Simulation summary

Q: What does PBEsol ΔSCF on r2SCAN+rVV10 geometries give for a surface O atom (bonded to 2 Hf, and to Si of the adsorbate; 1.2 Å below the adsorbate-free surface's top heavy atom) beside reacted Si2Cl6 (split into Cl4Si2 (on O) and 2 × Cl (on Hf)) on hydroxyl-covered m-HfO$_{2}$(-111) with terminal OH at 2.3/nm², bridging OH at 2.3/nm² and H$_{2}$O at 2.3/nm² (coverage 0.76 per nm²) (remark: its lab check passed, but had no case like this; other products may be lower)?
A: The O 1s BE (vs. E$_{vac}$ of the adsorbate-free surface, one-point calibration to experiment) is 535.91 eV and the O 1s binding energy shift relative to the substrate peak is 1.03 eV.

Task: estimate the HSE06 ΔSCF on r2SCAN+rVV10 geometries result for a surface O atom (bonded to Si, and to Si of the adsorbate; 0.3 Å below the adsorbate-free surface's top heavy atom) beside the adsorbed product of the step O-SiH3* + N2H4 → O-SiH2(NHNH2)* + H2 (earlier: SiH3(NiPr2) binds at O-H and loses NiPr2 as HNiPr2) on α-cristobalite SiO$_{2}$ (101) with silanol number α$_{OH}$ = 4.9 nm⁻² (single silanols) (coverage 0.61 per nm²) (remark: its lab check passed, but had no case like this; the product may have lower forms).
Answer: O 1s BE (vs. E$_{vac}$ of the adsorbate-free surface, one-point calibration to experiment) 537.78 eV and O 1s binding energy shift relative to the substrate peak -0.17 eV